Q: What does DFT-r2SCAN give for Al1 Sb1 (#216)?
A: The G_H is 32.49 GPa, the Young's modulus (Voigt–Reuss–Hill average) is 81.62 GPa, the elastic stiffness coefficient c11 is 86.09 GPa, the elastic stiffness coefficient c12 is 40.55 GPa, the elastic stiffness coefficient c44 is 41.24 GPa and the highest phonon frequency at q = 0 for the cell used in the calculation is 342.8 cm^-1.
In experiments on it, the shear modulus is 33 GPa (polycrystal, 298 K), the Young's modulus is 83 GPa (polycrystal, 298 K), the C11 is 89.4 GPa (cubic ZnS structure), the C12 is 44.27 GPa (single crystal, 300 K) and the C44 is 41.55 GPa (sphalerite, 300 K, ultrasonic wave propagation).

Q: What does DFT-HSE06 give for a titanium-for-aluminum substitution (Ti_Al) in Zr3AlC2 MAX phase (site fraction 1/6)?
A: The near-Fermi-level density of states (DOS, window half-width ≈ 0.4 eV) is 0.294 states/eV per atom.

Task: estimate the DFT-PBEsol result for a neutral Sb-on-Ti antisite (site 1 of 2) in Ti4SiC2Sb (P-6m2) (32-atom cell, from the pure elements).
Answer: formation enthalpy 5.14 eV

Q: What does DFT-r2SCAN give for a hafnium-for-titanium substitution (Hf_Ti) in Ti1 W6 (#166) (site fraction 1/4)?
A: The substitutional energy is 0.60 eV.

Q: What does PET-OMat-S (machine-learned potential) give for a lanthanum-for-barium substitution (La_Ba) (next to 4 Al and 8 Ga) in ordered BaGa1.5Al0.5 (#69) (site fraction 1/8)?
A: The substitutional energy is -0.35 eV.

Task: estimate the PET-OMat-S (machine-learned potential) result for a germanium-for-arsenic substitution (Ge_As) (site 2 of 2) in a sheet of As2 O3 (site fraction 1/8).
Answer: substitutional energy 0.53 eV

Q: What does DFT-HSE06 give for a neutral C vacancy (next to 2 Nb, 3 Ta and 1 V) in Ta3NbV2C3 (Cm) (27-atom cell, from the pure elements) (remark: doubtful: it includes the strain energy of another functional's geometry)?
A: The formation enthalpy is 3.02 eV.

Q: What does DFT-r2SCAN give for the (010) surface of Co5PdNi6 (Cmmm) (5.2 Å film)?
A: The average distance from each atom to its closest neighbor is 2.465 Å, the vertical distance between the film's topmost and bottommost nuclei is 3.672 Å and the minimum nearest-neighbour distance is 2.441 Å.

Task: estimate the DFT-r2SCAN result for N3 Sc2 Y1 (#63).
Answer: conduction-band effective mass 0.40 m0

Q: What does DFT-PBEsol give for Gd1 In1 Ni3 Pd1 (#160)?
A: The density ρ is 10.23 g/cc, the average distance from each atom to its closest neighbor is 2.621 Å, the lattice parameter a is 4.960 Å, the c is 12.67 Å, the Ni–neighbour distance averaged over the 6 closest atoms is 2.504 Å and the Pd–neighbour distance averaged over the 6 closest atoms is 2.551 Å.

Task: estimate the DFT-PBEsol result for As substituting for Te in Cu2Al2S3Te (C2) (1 in 4) (remark: doubtful).
Answer: total spin moment per cell 0.332 μ_B and highest spin moment of any atom 0.057 μ_B

Q: What does DFT-r2SCAN give for the neutral tungsten vacancy (V_W) (site 1 of 3) in ordered W1.5Mo0.5C (#10) (relative to the pure elements, supercell of 36 atoms)?
A: The formation enthalpy is 2.04 eV.

Q: What does r²SCAN+rVV10 give for the neutral chromium vacancy (V_Cr) (site 1 of 3) in Cr3 Hf1 N6 Ti2 (#156) (relative to the pure elements, supercell of 48 atoms) (remark: doubtful: it includes the strain energy of another functional's geometry)?
A: The formation enthalpy is 1.27 eV.

Q: What does DFT-HSE06 give for a Mg2 S4 Se1 Zn3(100) slab (#119) (5.8 Å thick)?
A: The E_surf is 0.53 J/m2.

Task: estimate the DFT-HSE06 result for Ga1 O1 (#71).
Answer: calculated energy gap 3.00 eV

Task: estimate the DFT (LDA) result for the (100) surface of Ti2Te3 (C2/m) (18.0 Å film) (remark: doubtful: it includes the strain energy of another functional's geometry).
Answer: E_surf 0.30 J/m2